DFT results

We ran HSE06 on P replacing O in delafossite silver aluminum oxide in R-3m (substitution level 1/26) and found that its calculated ε(lowest unoccupied) − ε(highest occupied) is 0.822 eV, its total spin moment ms of the cell is 1 Bohr magnetons and its highest spin moment of any atom is 0.325 Bohr magnetons.
When a neutral Hf vacancy (next to 6 Te) in Hf2TaSe3Te3 in P3m1 (36-atom cell, from the pure elements) is calculated with PET-OMat-S (machine-learned potential) (remark: doubtful: it includes the strain energy of another functional's geometry), the E_f is 3.78 eV.